DFT results

1. C14H18CuIN4S2 [C2/c]: HSE06 computed min. direct gap 3.31 eV, computed band gap including spin-orbit coupling 3.22 eV, computed minimum direct band gap with spin-orbit coupling 3.22 eV
2. ordered Ni3Ge0.25Si0.75 [P4/mmm]: r²SCAN average atomic basin volume of nickel from Bader analysis 10.4 Å^3, average atomic basin volume of germanium from Bader analysis 12.2 Å^3, average atomic basin volume of silicon from Bader analysis 10.7 Å^3